r2SCAN+rVV10 run on bilayer TiS2 finished: normal stiffness = 70.7 GPa/nm, shear stiffness = 22.5 GPa/nm, gap between the layers' outermost nuclei = 2.95 Å
DFT (r2SCAN) run on hafnium titanium iron antimonide (HfTi3Fe4Sb4) (I-42m, tetragonal) finished: shear modulus = 67 GPa, Young's modulus = 167 GPa
DFT (r2SCAN) run on Mo7VSc4B8C4 (Amm2, orthorhombic) finished: density = 6.56 g/cm³, energy above competing phases = -5 meV/atom, cohesive energy = 6.49 eV/atom, states at Fermi level = 0.36 per eV per atom
r2SCAN+rVV10 with HSE06 band edges run on SiO2(110) [I-42d]/ScAlN2(010) [Pmc2_1] [wurtzite (10-10)] heterojunction, coincidence cell 3 finished: valence offset (film less substrate) = -2.69 eV, conduction offset (film less substrate) = 0.927 eV
r2SCAN+rVV10 with HSE06 band edges run on Ni3P(110) [I-4] on AgI(100) [F-43m] (remark: this method failed a lab check: a barrier's change between two metals on one substrate) finished: electron barrier = 1.26 eV, hole barrier = 1.02 eV
r2SCAN+rVV10 run on Fm-3m Pt(110) on Pnma YScO3(100) (remark: this method failed a lab check: work of separation) finished: work of separation = 1.94 J/m²
r2SCAN+rVV10 run on Cu(100) contact to ML PtSe2 finished: unrelaxed work of separation = 1.27 J/m², spacing = 2.23 Å, work function of the contact = 4.68 eV, change of vacuum level on adding the sheet = 0.220 eV
DFT (r2SCAN) run on iodine in copper at 600 K finished: free energy of segregation to grain boundaries = -1.27 eV, segregation energy at the deepest site = -1.49 eV, volume added per dissolved atom = 16.4 Å³
r2SCAN+rVV10 run on Fm-3m NaBr(100) on F-43m GaAs(110) finished: work of separation = 0.187 J/m², shortest distance across = 2.95 Å, interface dipole = -0.546 eV
r2SCAN+rVV10 run on NbC(100) [Fm-3m]/FePt(001) [P4/mmm] finished: work of separation = 3.41 J/m², shortest distance across = 2.03 Å, contact potential = -0.791 eV
DFT (r2SCAN) run on BaSi gate electrode on a-HfO2 (remark: a learned potential made the glass; this method failed a lab check: effective work function on HfO₂) finished: effective work function = 3.33 eV
r2SCAN+rVV10 run on HfO2(011) [Pbca]/GaN(11-20) [P6_3mc] finished: work of separation = 1.65 J/m², shortest distance across = 1.88 Å, interface dipole = -0.597 eV
r2SCAN+rVV10 run on YF3(111) [Pnma]/SnO2(100) [P4_2/mnm] finished: work of separation = 1.45 J/m², shortest distance across = 2.08 Å, interface dipole = -0.741 eV
r2SCAN+rVV10 run on KCl(110) [Fm-3m]/RbLaO2(0001) [R-3m], coincidence cell 3 finished: work of separation = 0.156 J/m², shortest distance across = 3.25 Å, interface dipole = 0.248 eV
r2SCAN+rVV10 run on HfSiS(001) [P4/nmm]/BeS(110) [F-43m], coincidence cell 2 (remark: this method failed a lab check: work of separation) finished: work of separation = 0.230 J/m²
r2SCAN+rVV10 run on SrCN2(01-12) [R-3m]/GaAs(110) [F-43m] finished: work of separation = 0.863 J/m², shortest distance across = 2.19 Å, interface dipole = -2.79 eV